{"formula": "Sn2GeSiO8", "sg": "No. 10", "case": "biaxial ε∥ = +4.5%, (001) plane", "xc": "GGA-PBEsol", "longest distance from O to its first shell of neighbours [Å]": 2.296, "strain normal to the (001) plane [%]": -4.930}
{"formula": "NbMoO5", "sg": "No. 38", "xc": "GGA-PBEsol", "longest distance from O to its first shell of neighbours [Å]": 2.070}